Simulation summary

[HSE06 with spin–orbit coupling] BaCaZnSb2 (space group Cmc21), p-type transport: Seebeck coefficient at 600 K (doping 1e+18 per cm³) = 244 μV/K, Seebeck coefficient at 600 K (doping 1e+19 per cm³) = 274 μV/K, Seebeck coefficient at 600 K (doping 1e+20 per cm³) = 130 μV/K
[HSE06 with spin–orbit coupling] Ba4VN4 (space group P-1), holes: Seebeck coefficient at 600 K (doping 1e+18 per cm³) = 22 μV/K, Seebeck coefficient at 600 K (doping 1e+19 per cm³) = 250 μV/K, Seebeck coefficient at 600 K (doping 1e+20 per cm³) = 245 μV/K, Seebeck coefficient at 600 K (doping 1e+21 per cm³) = 62 μV/K
[HSE06 with spin–orbit coupling] SrZn(CN2)2 (space group Cmcm), conduction-band electrons: Seebeck coefficient at 600 K (doping 1e+18 per cm³) = -597 μV/K, Seebeck coefficient at 600 K (doping 1e+19 per cm³) = -399 μV/K, Seebeck coefficient at 600 K (doping 1e+20 per cm³) = -206 μV/K, Seebeck coefficient at 600 K (doping 1e+21 per cm³) = -64 μV/K
[HSE06 with spin–orbit coupling] AgCuCdSiS4 (space group I-4), p-type transport: Seebeck coefficient at 600 K (doping 1e+18 per cm³) = 743 μV/K, Seebeck coefficient at 600 K (doping 1e+19 per cm³) = 545 μV/K, Seebeck coefficient at 600 K (doping 1e+20 per cm³) = 350 μV/K, Seebeck coefficient at 600 K (doping 1e+21 per cm³) = 173 μV/K
[HSE06 with spin–orbit coupling] La3PdGa5O14 (space group P321), p-type transport (remark: The holes are so heavy that they may hop rather than move in bands, which the calculation assumes): Seebeck coefficient at 600 K (doping 1e+18 per cm³) = 798 μV/K, Seebeck coefficient at 600 K (doping 1e+19 per cm³) = 600 μV/K, Seebeck coefficient at 600 K (doping 1e+20 per cm³) = 401 μV/K, Seebeck coefficient at 600 K (doping 1e+21 per cm³) = 205 μV/K
[r2SCAN with spin–orbit coupling] TiRuGe (space group Ima2), conduction-band electrons (remark: The undoped crystal's own electrons and holes change the coefficient by 10 μV/K or more up to 10²¹ per cm³ at 300 K, up to 10²¹ at 600 K and up to 10²¹ at 900 K, and the second set's often at heavier doping and lower temperature too. Those values, of which some even have their sign reversed, hang on the overlap, and on giving electrons and holes the same relaxation time. HSE06 gives these bands no gap): Seebeck coefficient at 600 K (doping 1e+18 per cm³) = -3 μV/K, Seebeck coefficient at 600 K (doping 1e+19 per cm³) = -3 μV/K, Seebeck coefficient at 600 K (doping 1e+20 per cm³) = -3 μV/K, Seebeck coefficient at 600 K (doping 1e+21 per cm³) = -6 μV/K
[r2SCAN with spin–orbit coupling] beta-BaHf(PO4)2, conduction-band electrons: Seebeck coefficient at 600 K (doping 1e+18 per cm³) = -565 μV/K, Seebeck coefficient at 600 K (doping 1e+19 per cm³) = -368 μV/K, Seebeck coefficient at 600 K (doping 1e+20 per cm³) = -183 μV/K, Seebeck coefficient at 600 K (doping 1e+21 per cm³) = -46 μV/K
[HSE06 with spin–orbit coupling] Cs4CdSb2Cl12 (space group R-3m), holes: Seebeck coefficient at 600 K (doping 1e+18 per cm³) = 694 μV/K, Seebeck coefficient at 600 K (doping 1e+19 per cm³) = 496 μV/K, Seebeck coefficient at 600 K (doping 1e+20 per cm³) = 297 μV/K, Seebeck coefficient at 600 K (doping 1e+21 per cm³) = 95 μV/K